{"formula": "gaseous MoCp(OH)⁺", "case": "quartet, cation of: (cyclopentadienyl)(hydroxo)molybdenum", "xc": "B2GP-PLYP-D3(BJ)//ωB97X-D3(BJ)", "remark": "the doublet is spin-contaminated, so the true gap may differ much", "Eel(doublet) − Eel(quartet) [eV]": 0.49}